| formula | space group | system | method | remark | result |
|---|---|---|---|---|---|
| tetragonal Bi8Ni3Y4 | P-4m2, no. 115 | neutral antisite Bi on the Ni sublattice (site 3 of 3), 30-site supercell, all Δμ = 0 relative to the elemental phases | DFT-r2SCAN | doubtful | ΔEf 2.25 eV |
| tetragonal Co2Sr3O4Cl2 | I4/mmm, no. 139 | (101) surface, 7.6 Å thick layer | DFT-PBEsol | - | computed Eg 0.00 eV |
| monoclinic Pt2CoRh6 | C2/m, no. 12 | (100) surface, 5.4 Å thick layer | DFT-PBEsol | - | magnetic moment 0.43 μB/atom |
| tetragonal NiMg5 | P4/mmm, no. 123 | (110) surface, 4.4 Å thick layer | r2SCAN+rVV10 | - | surface energy 1.00 J/m^2 |
| Ba2Ca2As2O | I4/mmm | Ge substituting for As, 1 in 10 | optB88-vdW | doubtful: it includes the strain energy of another functional's geometry | substitutional energy 2.27 eV |
| MoCo3Si3Ge | P1 | - | PET-OMat-S (machine-learned potential) | - | volume 12.5 Å3/atom |
| tetragonal Pt2VTa5 | P-4m2, no. 115 | - | DFT-PBEsol | - | electronic DOS in a window of about ±0.4 eV centered on the Fermi energy 1.033 states/eV per atom; electron spin polarization in an energy window around EF 4.77 %; maximum local spin moment 0.433 μB; energy relative to the composition-weighted average of V3Pt and Ta3Pt in their Pm-3n forms 19.01 meV per atom |
| Na2FeBr4 | Cmmm | - | r2SCAN+rVV10 | - | computed width of the largest electronic gap close to EF 1.155 eV; computed E_LUMO − E_HOMO 1.155 eV |
| Sc4HfTiNb2Ge4 | I-42m | - | MS1 | doubtful: it includes the strain energy of another functional's geometry | energy relative to the composition-weighted average of Sc2TiNbGe2 and Sc2HfNbGe2 in their P-4m2 forms 5.387 meV per atom |
| cubic FeCo | Pm-3m, no. 221 | (110) surface, 5.9 Å thick layer | MEAM (force field) | - | surface energy 2.49 J/m^2 |
| V3PO7 | R3m | (11-20) surface, 8.0 Å film | DFT-r2SCAN | - | maximum local spin moment 1.648 μB |
| tetragonal AlZn3Pt4Sr2 | P-4m2, no. 115 | neutral antisite Zn on the Pt sublattice (site 1 of 3), 40 atoms/cell | r2SCAN+SOC | - | electronic DOS in a window of about ±0.4 eV centered on the Fermi energy 0.366 states/eV per atom |
| TiNb | - | (110) film, about 14 Å thick | DFT-HSE06 | - | electronic DOS in a window of about ±0.2 eV centered on the Fermi energy 1.364 states/eV per atom |
| orthorhombic Ca3SiO | Imma, no. 74 | - | mTASK | - | CBM effective mass 0.18 m_0 |
| hexagonal MoSi2C3 | P63mc, no. 186 | P substituting for C (next to 3 Mo and 1 Si), sublattice concentration 1/24 | DFT-r2SCAN | - | cell length a 3.110 Å; length of lattice vector c 16.34 Å; mean distance between the dopant and its 4 nearest neighbours 2.318 Å; ΔV_atom/V_atom 2.059 % |
| tetragonal Nb4Si4Bi3Sb | I4mm, no. 107 | - | PET-OMat-S (machine-learned potential) | - | formation enthalpy -0.23 eV atom⁻¹ |